First-principles data

Task: estimate the BEEF-vdW result for LaTa2Sn2 (I4/mmm) (remark: doubtful: it includes the strain energy of another functional's geometry).
Answer: E_f -0.17 eV/atom

Q: What does r2SCAN give for LaAu2Sn2 intermetallic (P4/nmm)?
A: The density ρ is 10.43 g/cm^3, the avg. NN distance rNN is 2.866 Å, the lattice constant a is 4.681 Å, the c is 11.20 Å and the average nearest-neighbor distance around La (CN = 16) is 3.607 Å.